{"compound": "CdAu2Se4", "space_group": "P-4", "method": "r2SCAN meta-GGA", "high-frequency dielectric constant": 11.05}
{"compound": "KInTe2", "space_group": "I4/mcm", "method": "r2SCAN+rVV10 with independent particles and HSE06's gap, at long wavelengths", "zero-frequency birefringence at the independent-particle level": 0.291, "independent-particle refractive index in the long-wavelength limit": 2.64}
{"compound": "ZrPdSb", "space_group": "P4/nmm", "method": "r2SCAN meta-GGA", "heat of formation [eV atom⁻¹]": -0.77}
{"compound": "Ag2Ga2TeSe3", "space_group": "C2", "method": "HSE06 with spin-orbit coupling", "proportion of conduction band edge spin polarization along one axis, HSE06 hybrid functional [%]": 68, "CBM spin splitting (HSE06) [meV]": 0.000, "HSE06 band-gap energy (SOC included) [eV]": 1.38, "single-axis spin fraction at the valence band edge in HSE06 [%]": 80, "HSE06-calculated overall uniaxial share of spin polarisation at the conduction band edge [%]": 68, "Eg^dir − Eg (HSE06+SOC) [eV]": 0.01}